First-principles data

According to r²SCAN+SOC, monoclinic GaInB3As5 [Cm] (remark: doubtful: it includes the strain energy of another functional's geometry) has a GaB4As5–GaIn4As5 mixing energy (Cm endmembers as reference) of 123.6 meV atom⁻¹.